First-principles data

Br4 La1 Nd1, freestanding sheet, strained +3% along both in-plane axes by GGA-PBEsol -> E_vac − EF 3.87 eV
sodium lutetium sulfide (space group #166), +1.2% [1-100]/[11-20] shear strain by PBEsol+D3 -> computed direct band gap 2.934 eV
Cu2 Hg1 S4 Sn1 (space group #31) by GGA-PBE -> E − E(I-42m) 4.62 meV/atom
Os (space group P63/mmc) by GGA-PBEsol -> bulk modulus K 435 GPa [experiment: bulk modulus 373 GPa (hcp)]